formula & system & method & remark & BE(N 1s) relative to E$_{vac}$ of the surface prior to adsorption (single-line experimental calibration) [eV] \\
\hline
OH-terminated amorphous HfO$_{2}$ (6.7 OH nm⁻²) & N atom (bonded to 2 C and Ta, and to Hf of the surface) of intact adsorbed Ta(NMe2)5, θ = 0.84 nm⁻² & r²SCAN ΔSCF on r²SCAN+rVV10 geometries & its lab check passed, but had no case like this; one small patch, and a learned potential made the glass; a bond of the surface opens & 402.59 \\